First-principles data

Formula  Space group  Functional  Magnetic moment [μB per atom]
RbNbF6  R-3, no. 148  r²SCAN0  0.0
perovskite NaMnF3  -  HSE06  0.0
Ba3SbI3  Pmma, no. 51  r²SCAN+rVV10  0.0
NaMnO2  I41/a  PBE  0.0
Cr2Fe3NiPt2  Fmmm  r2SCAN  0.2
Mg(IO3)2  P21, no. 4  r2SCAN  0.0
barium monoferrite (BaFe2S4)  I4/m  r2SCAN  0.0
Zn4Al6S13  I-43m, no. 217  r²SCANh  0.0
TiRh6Si4  P-6m2  r2SCAN  0.0
MoFeB  Pnma, no. 62  r2SCAN  0.0
CsKPtP2  Cmcm  r²SCANh  0.0
Cs4CdNi3F12  R-3m, no. 166  r²SCAN+U  0.0